DFT results

Q: What does DFT-PBEsol give for Rh5Pt [P4/mmm]?
A: The V/N is 13.8 Å³ per atom.

Q: What does DFT (r2SCAN) give for K3YNb2O8 [P-3m1]?
A: The ε∞ (isotropic average) is 3.058, the polarization-averaged long-wavelength refractive index is 1.749 and the birefringence Δn (ne − no) is 0.033.

Q: What does mBEEF give for GaAl2P2As [I-4m2]?
A: The directionally averaged hole effective mass (harmonic mean) is 0.295 m₀.

Task: estimate the PET-OMat-S (machine-learned potential) result for Ag2ZnGeTe4 [I-42m] (remark: without LO-TO splitting).
Answer: highest Γ-point phonon frequency 204 1/cm

Task: estimate the DFT (r2SCAN) result for W3Mn [Fm-3m].
Answer: ρ 16.66 g/cm³, average distance from each atom to its closest neighbor 2.698 angstrom, lattice parameter a 6.230 angstrom and average of the 8 shortest interatomic distances from the Mn site 2.698 angstrom

Q: What does DFT-PBEsol give for Ca2ZnAsSb [Cmc2_1]?
A: The lowest ω_opt(Γ) (< 0 if imaginary) is 58.47 1/cm.

Task: estimate the DFT-PBEsol result for Mg2GeO4 [P-3m1].
Answer: εs 8.6

Q: What does DFT-PBEsol give for MgYZr2C [P4/mmm]?
A: The elastic stiffness constant C33 is 206.4 GPa, the elastic stiffness constant C44 is 61.04 GPa, the direction-averaged ωp is 3.538 eV, the Drude plasma frequency for light polarized in the basal plane is 3.502 eV, the c-axis Drude plasma frequency is 3.610 eV and the bulk resistivity × MFP, directional mean is 15.60 10⁻¹⁶ Ω m².

Q: What does hybrid DFT (HSE06) give for the Zr-Ti-Pb-Sn compound Zr2Ti2PbSn [I4mm]?
A: The near-Fermi-level density of states (DOS, window half-width ≈ 0.2 eV) is 0.822 states/eV per atom.

Q: What does r2SCAN+SOC give for Ga4PN3 [Pm-3m]?
A: The near-Fermi-level density of states (DOS, window half-width ≈ 0.4 eV) is 0.276 states/eV per atom.

Task: estimate the DFT (r2SCAN) result for the Ba-Sr-Sn compound BaSrSn [F-43m].
Answer: formation energy per atom -0.73 eV per atom

Q: What does r2SCAN+D3(BJ)-ATM give for the Cs-Cu-Ag compound Cs4Cu3Ag [Pmm2] (+1% (001) biaxial strain)?
A: The E_strained − E_unstrained is 0.503 meV/atom and the mean biaxial stress (tension positive) is 0.211 GPa.

Task: estimate the DFT-PBEsol result for the Ru-Cu-Al compound RuCu3Al4 [P4/mmm] (remark: without LO-TO splitting).
Answer: highest Γ-point phonon frequency 415 1/cm

Task: estimate the rVV10 result for Sc2In2Se5S [Cm] (using the Y2In2Se5S cell parameters).
Answer: lowest ω_opt(Γ) (< 0 if imaginary) 30.78 1/cm

Q: What does revTPSS give for the Ta-Rh-Pt compound TaRhPt [P6_3/mmc]?
A: The near-Fermi-level density of states (DOS, window half-width ≈ 0.2 eV) is 0.462 states/eV per atom.

Task: estimate the HISS result for the Pd-Pt-Ag compound Pd4PtAg4 [I4/mmm] (+2% [001] uniaxial strain).
Answer: near-Fermi-level density of states (DOS, window half-width ≈ 0.2 eV) 0.330 states/eV per atom, E_strained − E_unstrained 1.376 meV/atom and applied uniaxial stress (σ > 0 for tension) 1.192 GPa